Computed values

crystal  space group  system  method  remark  result
PZT 50/50  No. 160  Be replacing Zr  DFT-r2SCAN  -  Bader charge of the Be atom (defect charge -2) 1.75 e
post-reaction complex of the ligand exchange NiCl2 + SiH2I2 → NiClI + SiH2ClI in the gas phase  -  in the S = 1 spin state  ωB97M-V//ωB97X-D3(BJ)  not checked against measurements  enthalpy at 298 K relative to the separated reactants -77.0 kJ/mol
amorphous Ga2O3  -  Ga atom (neighbours O at 1.86, 1.88, 1.99 and 2.02 Å; nearest metal Ga at 2.67 Å; 5.07 Å from the defect) with the most spin in its sphere at an O vacancy (charge +1; the missing O was bonded to 3 Ga; nearest metals Ga at 1.9 Å, Ga at 2.2 Å, Ga at 3.1 Å, Ga at 3.1 Å and Ga at 3.2 Å)  HSE06 on r2SCAN geometries  not checked against measurements; a learned potential made the glass; this method's Ga and In couplings were 30 to 70% too small in two measured radicals; the isotropic part lacks core polarization; this form is never the stable one in HSE06  isotropic ⁶⁹Ga hyperfine coupling 991 MHz; principal ⁶⁹Ga hyperfine value (smallest in size) 942 MHz; principal ⁶⁹Ga hyperfine value (middle in size) 945 MHz; principal ⁶⁹Ga hyperfine value (largest in size) 1086 MHz
V_P near the interface of an Al2O3 layer on the In-terminated InP(001) surface  -  2.0 Å into the InP from interface 1, the upper cation-terminated (001) face of InP against Al2O3, site bonded to 4 In  DFT-HSE06  one site in one model; one charge is only metastable; includes a wider rearrangement of the stack; this method missed its lab check; includes rebonding  mass-weighted displacement ΔQ between the charge states (+3/+1) 31.0 amu^½ Å
antiparallel bilayer of boron phosphide in Ab Ba stacking  -  stacking order: bottom → top, anions: uppercase  rev-vdW-DF2  not checked against measurements  valence band maximum relative to the vacuum above -5.288 eV; conduction band minimum relative to the vacuum above -4.393 eV
α-aluminium oxide  -  Mg replacing Al complexed with Mg replacing Al, ground-state structure at each charge state q  DFT-HSE06  the supercell may bias an open shell's anisotropy; not checked against measurements  lowest principal value of the elastic dipole (positive if it expands the crystal) (charge -1, Fermi level at the valence band top) 9.4 eV; middle principal value of the elastic dipole (positive if it expands the crystal) (charge -1, Fermi level at the valence band top) 18.3 eV; highest principal value of the elastic dipole (positive if it expands the crystal) (charge -1, Fermi level at the valence band top) 21.1 eV
P42/nmc tetragonal modification of Hf0.5Zr0.5O2  -  epitaxial constraint: polar phase (101), biaxial strain -2%, orientation of lowest energy for this phase, 1 SQS, Hf16Zr16O64  DFT-PBEsol  the same calculation in r2SCAN+rVV10 missed its lab check  energy relative to the polar Pca21 film 49.4 meV per formula unit
Si2Cl6 on a Ge(100)-(2×1) slab whose dimer atoms each carry one H  -  0.78 intact molecules per nm²  r2SCAN+rVV10  -  shortest nonbonded distance from adsorbate Si to surface H 2.61 Å; largest change in Si-Si bond length on adsorption 0.034 Å; largest change in Si-Cl bond length on adsorption 0.009 Å
amorphous 5:1:6 indium-gallium-zinc oxide  -  In atom (with a share of the trapped electrons; neighbours O at 2.11, 2.12 and 2.20 Å; nearest metal Zn at 3.06 Å; 1.71 Å from the defect) at an O vacancy with one H 2.7 Å away (charge -1; as H on metal; the missing O was bonded to 2 In and 2 Zn; the metals nearest to the vacant site are In at 1.7 Å, Zn at 1.9 Å, In at 2.0 Å, Zn at 2.7 Å and Ga at 3.6 Å)  LAK on r2SCAN geometries  such values missed their lab check, which had only other elements; a learned potential made the glass; it may ionize in a larger cell; metals trap two of the electrons, and in HSE06 such forms are almost never as stable as charge +1  quadrupole coupling C_Q of ¹¹⁵In -349 MHz; field-gradient asymmetry η 0.35
α-cristobalite SiO2(101) with 4.9 single silanols per nm²  -  band of the Hf-O stretch of O bonded to Ge and Hf (mixed with the skeletal bend at Ge bonded to four O; one mode per cell) at the reacting site after the step Ge-O-H* + Hf(NMe2)4 → Ge-O-Hf(NMe2)3* + HNMe2 (earlier: GeCl4 binds at O-H and loses Cl as HCl, then H2O replaces the grafted group's Cl with OH, releasing HCl (three times)), 1.6 nm² cell  DFT-PBEsol  the product may have lower forms  mean length of the stretching bonds 2.046 Å
amorphous 3:1:2 indium-gallium-zinc oxide  -  O atom (bonded to 4 In; 2.95 Å from the defect) at an O vacancy (charge +2; the missing O was bonded to 2 In, 1 Ga and 1 Zn; nearest metals In at 2.0 Å, Ga at 2.1 Å, In at 2.6 Å, Zn at 2.8 Å and Zn at 3.2 Å)  LAK on r2SCAN geometries  such values missed their lab check; a learned potential made the glass; includes a lasting rearrangement of the glass  quadrupole coupling C_Q of ¹⁷O 2.81 MHz
O₂Si≡Si• centre near the SiO2/Si(110) interface  -  1.4 Å into the amorphous SiO2 from interface 1, total charge 0, reaction: Si-Cl + H2O → Si-OH + HCl  HISS  one path at one site in one model; not checked against measurements  reaction energy (final less initial state) -0.01 eV
Hf0.25Zr0.75O2 (polar orthorhombic Pca2₁) doped with Sr on 6.25% of the cation sublattice and charge-balanced by vacancies on 3.12% of O sites  -  zero stress, single Zr23Hf7Sr2O62 SQS, homogeneous polarization switching via the tetragonal phase  r2SCAN+rVV10  not checked against measurements; the tetragonal structure is distorted; the reversed state isn't stable  barrier to reach the tetragonal phase 31.9 meV per formula unit
Al7InN8  No. 8  Pd replacing In, chemically ordered alloy, elemental reservoirs (Δμ_i = 0 for all species)  rev-vdW-DF2 with HSE06 band edges  not checked against measurements  formation energy with Fermi level in mid gap 3.45 eV; most stable charge with Fermi level in mid gap 0.00 e
bare (111)-oriented Ir  -  band of the symmetric C-H stretch of CH3 bonded to C (the lower in wavenumber of 2 such; one mode per cell) at the reacting site before the step ZnEt* → Zn* + Et* (earlier: ZnEt2 dissociates at its bond to Et), 1.0 nm² supercell  DFT-PBEsol  -  mean length of the stretching bonds 1.111 Å
GaN(0001), with three F for every four top Ga atoms  -  reaction GaBr2* + F* + HBr(g) → GaBr3* + HF(g) at a top Ga atom (originally bonded to 3 N and 3 F), 1.40 nm² cell  rev-vdW-DF2//r2SCAN+rVV10  not checked against measurements; a state may be metastable; the polar slab has an unscreened field  reaction energy of the ligand's uptake -0.49 eV